Calculations on the reaction Y* + 3 HCl(g) + NH3(g) → Y vacancy holding 3 H + YCl3(NH3)(g) at a top Y atom (originally bonded to 5 O) on bare bixbyite Y$_2$O$_3$(111) surface (1.94 nm² surface cell) with r2SCAN+rVV10 (remark: not checked against measurements) yield an energy of the overall reaction per atom removed of -1.73 eV.